Simulation summary

As1 Au1 Ca1 [P6₃/mmc]; r2SCAN; shear modulus 32 GPa; Young's modulus 84 GPa
B1 Ir6 Zr2 [Fm3̄m]; r2SCAN; theoretical band gap 0.00 eV
Ga2 Sn2 Ti1 [Immm]; r2SCAN; volume 21.8 Å³/atom
Ba2 Mo1 Pd1 Te4 [P1̄]; r2SCAN; formation energy -1.16 eV/atom
CuTe2Cl [Cmce]; HSE06; theoretical least direct gap 1.46 eV; theoretical band gap with spin-orbit coupling 1.37 eV; vs expt.: CuTe2Cl (P21/c): optical gap 1.2 eV (single crystal, 298 K, spectral reflectance)
Si1 V1 Zr2 [P2₁/m]; r2SCAN; volume 18.7 Å³/atom
half-Heusler ScPdBi [F-43m]; r2SCAN; density 8.84 g/cm³; energy above competing phases -143 meV/atom; cohesive energy 4.38 eV/atom
Hf1 P2 S6 [Fdd2]; r2SCAN; net magnetic moment 0.00 μB/atom
Al2 Fe1 Ta1 [P1]; r2SCAN; energy above competing phases 40 meV/atom
Ta2PtSn3 [P3m1]; r2SCAN; formation energy -0.20 eV/atom
Ba2GaO3 [P21/c]; r2SCAN; density 5.61 g/cm³; energy above competing phases 22 meV/atom; cohesive energy 5.10 eV/atom
ThFeSi [P4/nmm]; r2SCAN; density 9.12 g/cm³; energy above competing phases 2 meV/atom; cohesive energy 5.60 eV/atom; states at Fermi level 0.56 per eV per atom